{"formula": "Ag4Ca5", "sg": "P21/c", "xc": "r2SCAN", "silver 4d occupation number per atom": 9.9, "band center ε_4d − EF of occupied Ag states [eV]": -5.09}
{"formula": "CCuNiY2", "sg": "P4/mmm", "xc": "r2SCAN", "mean ε2 over 800–2500 nm (interband only, no Drude term)": 21}
{"formula": "Cu2La6Sn7", "sg": "C2/m", "xc": "r2SCAN", "atomic volume [A^3/atom]": 28.4}
{"formula": "Br4InY", "sg": "C2/m", "xc": "HSE06", "calculated Eg^dir [eV]": 2.94, "calculated SOC-corrected band gap [eV]": 2.91}